Relaxed structures from a DFT study of these cases:
- trimethylindium adsorbed on a full inhibitor layer of aniline (bound by aniline + OH* → C6H6N* + H2O; 4.2 per nm²) on amorphous HfO2 with 6.7 OH per nm²
- the reaction O-H* + InMe3 → O-InMe2* + CH4 (InMe3 = trimethylindium) at a full inhibitor layer of aniline (bound by aniline + OH* → C6H6N* + H2O; 4.2 per nm²) on amorphous HfO2 with 6.7 OH per nm²
- the reaction [C6H6N]* + InMe3 → Me* + [C6H6N]InMe2 (InMe3 = trimethylindium) at a full inhibitor layer of aniline (bound by aniline + OH* → C6H6N* + H2O; 4.2 per nm²) on amorphous HfO2 with 6.7 OH per nm²
- trimethylindium adsorbed on a full inhibitor layer of aniline (bound by aniline + OH* → C6H6N* + H2O; 4.2 per nm²), less one molecule per cell, on amorphous HfO2 with 6.7 OH per nm²
- the reaction O-H* + InMe3 → O-InMe2* + CH4 (InMe3 = trimethylindium) at a full inhibitor layer of aniline (bound by aniline + OH* → C6H6N* + H2O; 4.2 per nm²), less one molecule per cell, on amorphous HfO2 with 6.7 OH per nm²
- the reaction [C6H6N]* + InMe3 → Me* + [C6H6N]InMe2 (InMe3 = trimethylindium) at a full inhibitor layer of aniline (bound by aniline + OH* → C6H6N* + H2O; 4.2 per nm²), less one molecule per cell, on amorphous HfO2 with 6.7 OH per nm²

They can include metastable forms and reference structures, such as a clean host or a free molecule. Learned potentials proposed many of the starting structures, and made any amorphous part.

A slab (C32H44Hf28InN5O58), relaxed in r2SCAN+rVV10 with the first 49 atoms held:
168
Lattice="11.0452 0 0 -0.3012 10.8186 0 0 0 32.5" pbc="T T F"
H 3.936 6.808 6
O 4.147 7.473 6.655
H 0.503 1.544 7.021
H 2.618 3.776 7.005
O 1.034 0.885 7.479
O 1.971 3.436 7.627
H 6.892 8.544 7.691
O 1.544 9.102 7.869
O 9.528 8.735 8.066
Hf 3.057 7.979 8.209
H 4.377 10.627 8.22
O 2.018 6.307 8.3
O 4.565 9.685 8.312
O 6.901 8.257 8.61
Hf -0.088 9.996 8.559
O 10.165 4.413 8.75
Hf 2.333 1.742 8.914
O 4.261 1.958 8.916
Hf 1.026 4.792 8.981
H 6.879 6.044 8.958
O 9.872 0.572 9.287
O 6.962 5.309 9.578
O 7.571 2.533 9.751
Hf 8.725 8.243 9.782
O 1.72 0.124 9.932
Hf 5.617 9.168 10.042
O 1.548 3.061 10.13
Hf 8.717 4.309 10.109
O 3.958 7.954 10.117
Hf 5.618 2.347 10.356
O 9.403 6.454 10.389
O 10.53 9.066 10.431
O 5.564 0.263 10.567
Hf 8.797 1.012 10.78
O 7.66 9.826 10.836
O 0.983 5.385 10.872
O 5.046 4.194 10.951
O 6.887 7.56 10.973
O 9.74 2.813 11.216
Hf 6.206 5.764 11.69
O 1.466 8.172 11.661
Hf 0.733 10.249 11.7
Hf -0.152 6.857 11.828
Hf 0.517 3.438 11.92
O 7.726 4.499 11.956
O 4.279 2.079 12.061
O 6.846 1.814 12.203
Hf 3.387 7.977 12.179
O 5.192 9.052 12.168
O 9.97 0.177 12.248
O 1.008 1.487 12.347
O 4.169 6.12 12.344
O 2.796 10.181 12.545
Hf 5.146 0.293 12.639
O 10.266 5.036 12.553
Hf 4.038 3.973 12.801
O 9.383 8.102 12.779
Hf 7.363 8.694 12.765
O 2.083 3.999 13.197
O 6.724 6.879 13.473
O 6.67 10.458 13.534
Hf 7.466 3.139 13.582
O 5.79 4.305 13.61
O 0.43 9.911 13.717
O 0.364 6.879 13.896
Hf 10.767 1.064 13.968
O -0.074 3.143 14.159
O 8.838 1.719 14.257
O 2.987 8.134 14.264
O 4.416 0.134 14.546
Hf 10.219 5.128 14.521
Hf 10.124 8.603 14.734
O 8.283 4.663 14.834
Hf 2.218 10.083 14.766
O 7.92 8.737 14.866
O 6.53 1.933 15.035
O 3.874 2.915 15.036
O 1.558 1.218 15.108
H 5.696 4.871 15.087
Hf 7.91 0.142 15.183
Hf 1.85 3.308 15.169
O 3.263 5.387 15.218
Hf 7.444 6.59 15.362
Hf 1.864 6.83 15.38
O 9.615 10.53 15.357
O 9.461 6.795 15.567
O 0.749 5.034 15.718
O 0.916 8.646 15.846
Hf 4.894 1.468 15.982
O 5.837 5.281 15.994
H 10.708 2.082 16.563
O 6.554 0.146 16.759
N 3.201 10.54 16.826
H 3.99 9.89 16.871
H 9.542 3.364 16.955
Hf 4.019 4.757 16.995
O 2.346 3.565 17.205
N 6.937 7.395 17.238
H 9.437 8.35 17.279
C 10.235 2.633 17.376
H -0.094 5.751 17.393
H 1.077 0.589 17.493
N 2.483 6.58 17.547
H 7.377 3.342 17.64
H 6.009 7.129 17.557
H 6.333 10.407 17.551
N 4.795 2.698 17.841
H 3.231 7.209 17.841
H 9.663 1.915 17.967
C 8.749 8.845 17.951
C 7.439 8.362 18.07
C 2.689 10.681 18.127
C 1.708 0.378 18.349
H 3.9 2.429 18.251
H 6.04 5.544 18.357
C 0.186 6.153 18.355
C 1.478 6.695 18.531
In 0.733 3.533 18.596
N 5.061 5.593 18.634
H 10.245 10.16 18.642
C 7.072 3.091 18.653
C 9.218 9.853 18.771
C 5.749 2.713 18.888
H 9.247 5.921 19.131
C 6.65 8.912 19.104
H 4.479 10.008 19.088
C 3.47 10.366 19.245
C 10.24 6.31 19.332
H 5.672 8.475 19.278
H 8.976 3.521 19.529
C 1.248 0.561 19.649
C 7.962 3.191 19.715
C 1.717 7.384 19.73
C 8.412 10.428 19.747
H 0.243 0.937 19.809
H 2.696 7.814 19.9
C 7.124 9.931 19.919
C 5.026 5.697 20.014
C 5.358 2.418 20.198
H 2.995 5.056 20.182
H 7.074 6.328 20.217
H 9.075 0.413 20.377
H 4.326 2.15 20.391
C 10.506 6.98 20.511
C 2.996 10.536 20.537
C 1.045 3.622 20.72
C 3.867 5.382 20.732
C 6.16 6.086 20.75
C 0.733 7.523 20.692
H 6.482 10.351 20.687
C 2.028 0.235 20.753
C 7.572 2.887 21.014
H 1.988 3.161 21.005
H 1.008 4.655 21.062
C 6.261 2.493 21.247
H 0.223 3.065 21.174
H 9.733 7.115 21.257
H 3.633 10.275 21.376
H 0.964 8.073 21.598
H 1.649 0.381 21.757
H 8.274 2.982 21.833
C 3.829 5.462 22.115
C 6.123 6.154 22.132
H 5.926 2.278 22.256
H 2.913 5.206 22.637
H 7.016 6.451 22.672
C 4.959 5.845 22.831
H 4.934 5.9 23.912

A slab (C30H39Hf28N5O58), relaxed in r2SCAN+rVV10 with the first 49 atoms held:
160
Lattice="11.0452 0 0 -0.3012 10.8186 0 0 0 32.5" pbc="T T F"
H 3.936 6.808 6
O 4.147 7.473 6.655
H 0.503 1.544 7.021
H 2.618 3.776 7.005
O 1.034 0.885 7.479
O 1.971 3.436 7.627
H 6.892 8.544 7.691
O 1.544 9.102 7.869
O 9.528 8.735 8.066
Hf 3.057 7.979 8.209
H 4.377 10.627 8.22
O 2.018 6.307 8.3
O 4.565 9.685 8.312
O 6.901 8.257 8.61
Hf -0.088 9.996 8.559
O 10.165 4.413 8.75
Hf 2.333 1.742 8.914
O 4.261 1.958 8.916
Hf 1.026 4.792 8.981
H 6.879 6.044 8.958
O 9.872 0.572 9.287
O 6.962 5.309 9.578
O 7.571 2.533 9.751
Hf 8.725 8.243 9.782
O 1.72 0.124 9.932
Hf 5.617 9.168 10.042
O 1.548 3.061 10.13
Hf 8.717 4.309 10.109
O 3.958 7.954 10.117
Hf 5.618 2.347 10.356
O 9.403 6.454 10.389
O 10.53 9.066 10.431
O 5.564 0.263 10.567
Hf 8.797 1.012 10.78
O 7.66 9.826 10.836
O 0.983 5.385 10.872
O 5.046 4.194 10.951
O 6.887 7.56 10.973
O 9.74 2.813 11.216
Hf 6.206 5.764 11.69
O 1.466 8.172 11.661
Hf 0.733 10.249 11.7
Hf -0.152 6.857 11.828
Hf 0.517 3.438 11.92
O 7.726 4.499 11.956
O 4.279 2.079 12.061
O 6.846 1.814 12.203
Hf 3.387 7.977 12.179
O 5.192 9.052 12.168
O 9.966 0.191 12.261
O 1.005 1.496 12.352
O 4.176 6.126 12.353
Hf 5.157 0.295 12.647
O 10.275 5.034 12.582
O 2.789 10.184 12.557
Hf 4.045 3.951 12.816
O 9.394 8.112 12.793
Hf 7.374 8.693 12.759
O 2.072 4.049 13.162
O 6.743 6.89 13.478
O 6.7 10.461 13.512
Hf 7.475 3.155 13.569
O 5.804 4.337 13.617
O 0.432 9.92 13.722
O 0.363 6.868 13.901
Hf 10.776 1.072 13.988
O -0.049 3.151 14.195
O 8.848 1.754 14.301
O 3.006 8.099 14.257
O 4.457 0.034 14.563
Hf 10.227 5.141 14.563
Hf 10.141 8.616 14.749
O 3.866 2.812 14.785
O 8.282 4.699 14.824
Hf 2.222 10.076 14.773
O 7.924 8.751 14.886
O 6.49 1.904 14.951
H 5.701 4.948 15.02
O 1.578 1.228 15.086
Hf 1.881 3.347 15.107
Hf 7.896 0.156 15.178
O 3.226 5.237 15.245
Hf 1.887 6.796 15.344
Hf 7.471 6.67 15.386
O 9.614 10.54 15.379
O 9.484 6.824 15.596
O 0.752 5.018 15.79
O 0.941 8.632 15.826
Hf 4.846 1.497 15.906
O 5.827 5.381 15.939
H 7.588 3.472 16.644
O 6.517 0.153 16.725
N 3.118 10.674 16.854
Hf 4.185 4.885 17.044
O 2.592 3.448 17.148
H 3.899 10.053 17.079
H 0.84 0.471 17.235
N 6.856 7.425 17.253
N 2.731 6.766 17.368
H 3.417 7.524 17.406
H 9.397 8.202 17.519
H 6.295 10.404 17.512
H 5.989 7.045 17.625
N 5.167 2.909 17.669
C 7.605 3.232 17.697
H 2.215 2.951 17.886
H 9.718 3.532 17.868
C 2.819 0.286 18.055
C 1.465 0.64 18.102
H 0.691 5.206 18.062
C 7.342 8.362 18.139
C 8.699 8.723 18.164
H 4.472 2.618 18.359
C 6.414 2.924 18.358
C 8.804 3.272 18.397
C 1.895 6.929 18.5
C 0.862 6.02 18.755
N 4.617 5.653 18.957
H 7.319 5.577 19.125
H 5.454 8.652 19.138
C 6.494 8.968 19.093
C 9.182 9.626 19.097
H 10.243 9.838 19.111
H 4.632 0.159 19.215
C 3.583 0.446 19.225
H 3.72 6.049 19.225
H 2.91 8.68 19.22
C 0.921 1.197 19.255
H 10.914 1.456 19.259
C 2.104 7.976 19.4
C 6.459 2.643 19.726
C 8.839 3.007 19.762
C 0.052 6.184 19.869
H 10.292 5.477 20.033
C 6.989 9.869 20.027
C 8.336 10.214 20.032
C 5.416 5.828 20.093
C 6.813 5.794 20.057
H 5.535 2.439 20.257
H 9.771 3.066 20.313
C 3.025 0.981 20.379
C 1.693 1.383 20.397
C 7.658 2.687 20.418
C 1.29 8.132 20.514
H 9.024 0.094 20.762
C 0.254 7.238 20.754
H 6.317 10.293 20.765
H 8.629 6.055 21.144
C 7.548 6.068 21.201
H 1.468 8.963 21.187
H 3.639 1.091 21.266
H 1.261 1.814 21.292
C 4.794 6.13 21.319
H 3.708 6.163 21.36
H 7.663 2.499 21.486
H 10.65 7.369 21.611
C 6.928 6.372 22.406
C 5.538 6.395 22.456
H 7.516 6.591 23.289
H 5.028 6.627 23.384

A slab (C33H48Hf28InN5O58), relaxed in r2SCAN+rVV10 with the first 49 atoms held:
173
Lattice="11.0452 0 0 -0.3012 10.8186 0 0 0 32.5" pbc="T T F"
H 3.936 6.808 6
O 4.147 7.473 6.655
H 0.503 1.544 7.021
H 2.618 3.776 7.005
O 1.034 0.885 7.479
O 1.971 3.436 7.627
H 6.892 8.544 7.691
O 1.544 9.102 7.869
O 9.528 8.735 8.066
Hf 3.057 7.979 8.209
H 4.377 10.627 8.22
O 2.018 6.307 8.3
O 4.565 9.685 8.312
O 6.901 8.257 8.61
Hf -0.088 9.996 8.559
O 10.165 4.413 8.75
Hf 2.333 1.742 8.914
O 4.261 1.958 8.916
Hf 1.026 4.792 8.981
H 6.879 6.044 8.958
O 9.872 0.572 9.287
O 6.962 5.309 9.578
O 7.571 2.533 9.751
Hf 8.725 8.243 9.782
O 1.72 0.124 9.932
Hf 5.617 9.168 10.042
O 1.548 3.061 10.13
Hf 8.717 4.309 10.109
O 3.958 7.954 10.117
Hf 5.618 2.347 10.356
O 9.403 6.454 10.389
O 10.53 9.066 10.431
O 5.564 0.263 10.567
Hf 8.797 1.012 10.78
O 7.66 9.826 10.836
O 0.983 5.385 10.872
O 5.046 4.194 10.951
O 6.887 7.56 10.973
O 9.74 2.813 11.216
Hf 6.206 5.764 11.69
O 1.466 8.172 11.661
Hf 0.733 10.249 11.7
Hf -0.152 6.857 11.828
Hf 0.517 3.438 11.92
O 7.726 4.499 11.956
O 4.279 2.079 12.061
O 6.846 1.814 12.203
Hf 3.387 7.977 12.179
O 5.192 9.052 12.168
O 9.964 0.19 12.26
O 1.004 1.494 12.348
O 4.175 6.125 12.352
Hf 5.161 0.296 12.647
O 10.275 5.035 12.58
O 2.79 10.183 12.557
Hf 4.046 3.954 12.814
O 9.393 8.112 12.798
Hf 7.372 8.688 12.763
O 2.073 4.036 13.158
O 6.742 6.886 13.477
O 6.703 10.459 13.516
Hf 7.475 3.153 13.569
O 5.804 4.336 13.615
O 0.433 9.918 13.722
O 0.37 6.868 13.901
Hf 10.772 1.071 13.982
O -0.054 3.151 14.188
O 8.847 1.754 14.305
O 3.003 8.103 14.261
O 4.456 0.046 14.56
Hf 10.231 5.144 14.56
O 3.869 2.824 14.808
O 8.282 4.704 14.818
Hf 10.143 8.615 14.752
Hf 2.224 10.08 14.772
O 7.913 8.74 14.898
O 6.491 1.905 14.953
H 5.686 4.967 15.004
O 1.577 1.232 15.076
Hf 1.874 3.343 15.098
Hf 7.896 0.156 15.183
O 3.219 5.253 15.21
Hf 7.476 6.658 15.39
Hf 1.887 6.806 15.358
O 9.613 10.538 15.369
O 9.492 6.82 15.591
O 0.755 5.016 15.786
O 0.94 8.636 15.833
Hf 4.85 1.496 15.917
O 5.804 5.395 15.927
H 7.536 3.556 16.596
O 6.514 0.162 16.727
N 3.119 10.681 16.852
Hf 4.149 4.868 17.009
H 3.88 10.039 17.087
H 0.867 0.561 17.208
O 2.573 3.464 17.151
N 6.934 7.353 17.309
N 2.796 6.736 17.382
H 3.512 7.467 17.421
H 9.426 8.266 17.428
H 6.29 10.422 17.521
N 5.169 2.927 17.687
C 7.588 3.354 17.654
H 6.106 6.933 17.718
H 9.678 3.803 17.765
H 2.204 2.941 17.877
C 2.829 0.327 18.046
H 0.629 5.318 18.043
C 8.724 8.813 18.046
C 1.489 0.729 18.077
C 7.395 8.366 18.12
C 6.43 2.996 18.347
C 8.795 3.5 18.324
H 4.5 2.594 18.385
C 1.921 6.98 18.472
C 0.799 6.172 18.686
H 10.227 10.119 18.784
C 9.184 9.841 18.851
C 4.754 5.591 19.112
C 6.557 9.002 19.064
H 4.628 0.161 19.222
C 3.591 0.49 19.216
C 0.962 1.346 19.208
H 10.967 1.656 19.198
H 2.993 8.708 19.155
H 5.535 8.651 19.181
C 2.126 8.075 19.313
H 5.76 5.304 19.431
H 4.543 6.628 19.381
H 4.019 4.957 19.648
C 6.525 2.753 19.72
C 8.881 3.282 19.696
C -0.115 6.501 19.679
H 10.043 5.89 19.8
C 8.347 10.466 19.768
C 7.032 10.028 19.876
H 9.818 3.409 20.226
C 1.733 1.542 20.348
H 5.631 2.484 20.275
C 1.219 8.389 20.315
H 9.018 0.445 20.399
C 3.047 1.082 20.351
C 7.737 2.896 20.383
C 0.084 7.608 20.497
H 6.366 10.485 20.599
H 1.397 9.259 20.939
H 3.651 1.194 21.246
H 1.317 2.017 21.225
H 10.401 7.869 21.256
H 3.991 8.629 21.289
H 7.782 2.713 21.45
H 1.835 6.115 21.661
H 5.695 8.473 21.779
C 4.672 8.185 22.013
H -0.137 5.041 22.06
N 2.482 5.456 22.076
In 4.488 6.036 22.067
H 5.709 3.603 22.439
C 0.429 4.254 22.547
H 6.931 4.888 22.487
C 1.835 4.375 22.613
C 5.926 4.607 22.799
H 9.732 3.124 23.045
H 4.418 8.569 23.003
C 10.816 3.169 23.104
C 2.531 3.343 23.278
H 3.609 3.409 23.371
C 0.474 2.153 23.747
C 1.861 2.261 23.827
H 5.885 4.602 23.89
H 11.002 1.309 24.183
H 2.432 1.49 24.333

A slab (C25H36Hf28N4O58), relaxed in r2SCAN+rVV10 with the first 49 atoms held:
151
Lattice="11.0452 0 0 -0.3012 10.8186 0 0 0 32.5" pbc="T T F"
H 3.936 6.808 6
O 4.147 7.473 6.655
H 0.503 1.544 7.021
H 2.618 3.776 7.005
O 1.034 0.885 7.479
O 1.971 3.436 7.627
H 6.892 8.544 7.691
O 1.544 9.102 7.869
O 9.528 8.735 8.066
Hf 3.057 7.979 8.209
H 4.377 10.627 8.22
O 2.018 6.307 8.3
O 4.565 9.685 8.312
O 6.901 8.257 8.61
Hf -0.088 9.996 8.559
O 10.165 4.413 8.75
Hf 2.333 1.742 8.914
O 4.261 1.958 8.916
Hf 1.026 4.792 8.981
H 6.879 6.044 8.958
O 9.872 0.572 9.287
O 6.962 5.309 9.578
O 7.571 2.533 9.751
Hf 8.725 8.243 9.782
O 1.72 0.124 9.932
Hf 5.617 9.168 10.042
O 1.548 3.061 10.13
Hf 8.717 4.309 10.109
O 3.958 7.954 10.117
Hf 5.618 2.347 10.356
O 9.403 6.454 10.389
O 10.53 9.066 10.431
O 5.564 0.263 10.567
Hf 8.797 1.012 10.78
O 7.66 9.826 10.836
O 0.983 5.385 10.872
O 5.046 4.194 10.951
O 6.887 7.56 10.973
O 9.74 2.813 11.216
Hf 6.206 5.764 11.69
O 1.466 8.172 11.661
Hf 0.733 10.249 11.7
Hf -0.152 6.857 11.828
Hf 0.517 3.438 11.92
O 7.726 4.499 11.956
O 4.279 2.079 12.061
O 6.846 1.814 12.203
Hf 3.387 7.977 12.179
O 5.192 9.052 12.168
O 9.964 0.188 12.262
O 4.176 6.126 12.35
O 1.004 1.493 12.35
Hf 5.153 0.294 12.646
O 10.276 5.035 12.583
O 2.791 10.185 12.557
Hf 4.046 3.957 12.814
O 9.396 8.112 12.796
Hf 7.374 8.689 12.761
O 2.073 4.03 13.152
O 6.745 6.888 13.477
O 6.698 10.459 13.514
Hf 7.48 3.153 13.567
O 5.808 4.335 13.609
O 0.434 9.919 13.723
O 0.371 6.869 13.904
Hf 10.776 1.071 13.984
O -0.051 3.151 14.191
O 8.85 1.752 14.298
O 3.002 8.106 14.262
O 4.455 0.04 14.567
Hf 10.234 5.145 14.563
O 3.876 2.827 14.811
O 8.288 4.698 14.824
Hf 10.144 8.615 14.752
Hf 2.221 10.077 14.776
O 7.921 8.746 14.893
O 6.497 1.909 14.958
H 5.702 4.962 14.984
O 1.578 1.232 15.081
Hf 1.876 3.346 15.097
Hf 7.899 0.154 15.175
O 3.219 5.254 15.183
Hf 7.478 6.658 15.388
Hf 1.892 6.801 15.361
O 9.615 10.54 15.378
O 9.493 6.822 15.593
O 0.756 5.015 15.794
O 0.943 8.64 15.836
Hf 4.855 1.495 15.912
O 5.817 5.387 15.91
H 7.565 3.497 16.649
O 6.523 0.15 16.725
N 3.111 10.684 16.865
Hf 4.169 4.854 16.99
O 2.58 3.444 17.142
H 3.879 10.049 17.094
H 0.851 0.55 17.233
N 6.93 7.367 17.291
N 2.794 6.717 17.377
H 3.517 7.439 17.416
H 9.459 8.169 17.516
H 6.303 10.404 17.514
N 5.166 2.897 17.691
C 7.589 3.297 17.71
H 6.084 6.959 17.676
H 2.182 2.952 17.872
H 9.681 3.715 17.872
C 2.818 0.307 18.063
C 1.474 0.702 18.105
H 0.664 5.277 18.077
C 7.408 8.34 18.141
C 8.761 8.723 18.133
H 4.476 2.584 18.376
C 6.41 2.958 18.378
C 8.78 3.429 18.41
C 1.973 6.92 18.515
C 0.874 6.09 18.76
C 4.85 5.614 18.995
C 9.236 9.7 18.99
H 10.294 9.929 18.975
H 5.523 8.683 19.132
C 6.563 8.991 19.069
H 4.62 0.134 19.233
C 3.579 0.449 19.237
H 10.945 1.583 19.249
H 3.066 8.632 19.21
C 0.942 1.284 19.252
H 5.873 5.345 19.272
H 4.655 6.626 19.355
C 2.219 7.978 19.392
H 4.194 4.976 19.621
C 6.466 2.732 19.756
C 8.826 3.222 19.785
C 0.036 6.343 19.839
C 7.051 9.972 19.926
C 8.39 10.345 19.886
H 10.211 5.714 19.991
H 5.553 2.489 20.291
H 9.754 3.344 20.332
C 3.033 1.007 20.386
C 1.715 1.453 20.397
H 9.068 0.294 20.549
C 7.659 2.867 20.451
C 1.385 8.22 20.473
H 6.377 10.448 20.63
C 0.282 7.405 20.701
H 1.592 9.061 21.125
H 3.646 1.101 21.276
H 1.293 1.905 21.286
H 7.673 2.705 21.522
H 10.657 7.606 21.528

A molecule (C8H12InN), relaxed in r2SCAN+rVV10:
22
C8H12InN
N 0.046 0.96 0.374
C -0.973 0.03 0.431
C -2.164 0.301 1.127
C -3.188 -0.631 1.185
C -3.065 -1.865 0.555
C -1.892 -2.145 -0.138
C -0.863 -1.218 -0.203
H -0.199 1.809 0.865
H -2.276 1.259 1.626
H -4.093 -0.389 1.731
H -3.865 -2.592 0.602
H -1.774 -3.099 -0.639
H 0.04 -1.457 -0.752
In 1.94 0.935 -0.452
C 2.827 2.848 -0.031
H 3.793 2.966 -0.519
H 2.962 2.956 1.045
H 2.159 3.639 -0.372
C 2.571 -0.842 -1.476
H 1.923 -1.017 -2.335
H 3.6 -0.751 -1.819
H 2.49 -1.698 -0.806

A slab (C27H43Hf28InN4O59), relaxed in r2SCAN+rVV10 with the first 49 atoms held:
162
Lattice="11.0452 0 0 -0.3012 10.8186 0 0 0 32.5" pbc="T T F"
H 3.936 6.808 6
O 4.147 7.473 6.655
H 0.503 1.544 7.021
H 2.618 3.776 7.005
O 1.034 0.885 7.479
O 1.971 3.436 7.627
H 6.892 8.544 7.691
O 1.544 9.102 7.869
O 9.528 8.735 8.066
Hf 3.057 7.979 8.209
H 4.377 10.627 8.22
O 2.018 6.307 8.3
O 4.565 9.685 8.312
O 6.901 8.257 8.61
Hf -0.088 9.996 8.559
O 10.165 4.413 8.75
Hf 2.333 1.742 8.914
O 4.261 1.958 8.916
Hf 1.026 4.792 8.981
H 6.879 6.044 8.958
O 9.872 0.572 9.287
O 6.962 5.309 9.578
O 7.571 2.533 9.751
Hf 8.725 8.243 9.782
O 1.72 0.124 9.932
Hf 5.617 9.168 10.042
O 1.548 3.061 10.13
Hf 8.717 4.309 10.109
O 3.958 7.954 10.117
Hf 5.618 2.347 10.356
O 9.403 6.454 10.389
O 10.53 9.066 10.431
O 5.564 0.263 10.567
Hf 8.797 1.012 10.78
O 7.66 9.826 10.836
O 0.983 5.385 10.872
O 5.046 4.194 10.951
O 6.887 7.56 10.973
O 9.74 2.813 11.216
Hf 6.206 5.764 11.69
O 1.466 8.172 11.661
Hf 0.733 10.249 11.7
Hf -0.152 6.857 11.828
Hf 0.517 3.438 11.92
O 7.726 4.499 11.956
O 4.279 2.079 12.061
O 6.846 1.814 12.203
Hf 3.387 7.977 12.179
O 5.192 9.052 12.168
O 9.975 0.192 12.259
O 1.013 1.495 12.35
O 4.187 6.12 12.356
O 2.799 10.187 12.549
O 10.285 5.035 12.596
Hf 5.15 0.289 12.654
Hf 4.013 3.946 12.81
O 9.404 8.11 12.801
Hf 7.376 8.686 12.767
O 2.069 4.035 13.121
O 6.761 6.881 13.475
O 6.707 10.461 13.509
Hf 7.545 3.108 13.572
O 5.825 4.371 13.645
O 0.448 9.915 13.725
O 0.393 6.86 13.908
Hf 10.801 1.062 13.991
O -0.036 3.15 14.203
O 3.009 8.107 14.241
O 8.871 1.738 14.302
O 4.47 0.037 14.568
H 5.765 4.832 14.569
Hf 10.257 5.151 14.586
O 3.893 2.809 14.698
Hf 10.153 8.602 14.748
O 8.307 4.687 14.798
Hf 2.24 10.081 14.779
O 6.501 1.915 14.934
O 7.92 8.75 14.894
O 1.597 1.226 15.074
Hf 1.899 3.354 15.091
O 3.219 5.205 15.118
Hf 7.899 0.132 15.185
Hf 7.465 6.639 15.408
Hf 1.925 6.808 15.369
O 9.626 10.529 15.372
O 9.503 6.823 15.609
O 0.783 5.011 15.829
O 0.965 8.622 15.835
Hf 4.837 1.533 15.911
O 5.884 5.442 15.93
H 7.763 3.306 16.549
O 6.501 0.16 16.703
Hf 4.277 4.933 16.902
N 3.122 10.706 16.851
O 2.767 3.332 17.039
O 3.008 6.688 17.143
H 3.863 10.033 17.058
H 0.92 0.738 17.285
N 6.974 7.409 17.34
H 9.38 8.568 17.396
H 6.246 10.426 17.5
N 5.326 2.927 17.603
C 7.759 3.258 17.627
H 6.092 7.042 17.684
H 2.352 2.929 17.815
H 9.863 3.635 17.79
H 2.793 7.113 17.985
C 2.874 0.332 18.073
C 8.647 9.015 18.057
C 1.563 0.82 18.153
C 7.37 8.431 18.155
H 4.627 2.724 18.32
C 6.551 3.058 18.3
C 8.939 3.456 18.335
H 0.859 8.955 18.361
H 0.752 7.201 18.61
H 9.996 10.526 18.723
N 4.613 5.427 18.931
C 9.013 10.09 18.858
H 2.035 4.823 19.138
C 0.931 8.16 19.1
C 6.504 8.959 19.146
H 4.681 0.008 19.192
C 3.668 0.396 19.229
H 5.588 5.424 19.224
C 1.101 1.419 19.323
H 5.525 8.501 19.275
H 0.085 1.8 19.354
H 1.929 8.171 19.55
C 6.566 3.043 19.702
C 8.943 3.458 19.726
C 8.147 10.599 19.824
C 2.437 5.354 19.996
C 3.791 5.737 19.999
C 6.895 10.007 19.968
H 8.727 6.369 20.053
H 5.632 2.903 20.238
H 9.857 3.645 20.276
H 8.739 0.621 20.44
C 3.195 0.98 20.396
C 1.914 1.52 20.447
C 7.746 3.248 20.403
In 10.536 8.363 20.722
H 6.211 10.368 20.729
H 0.568 5.321 21.034
C 8.938 6.906 20.979
C 1.606 5.638 21.07
C 4.268 6.418 21.139
H 5.313 6.71 21.173
H 3.837 1.025 21.269
H 8.035 7.428 21.3
H 1.55 1.99 21.351
H 7.726 3.258 21.487
H 9.198 6.178 21.751
H 10.86 0.01 21.937
C 2.089 6.317 22.185
C 3.429 6.701 22.205
C -0.179 9.842 22.287
H 0.88 9.893 22.543
H 1.442 6.53 23.028
H 3.828 7.22 23.069
H 10.291 9.597 23.181
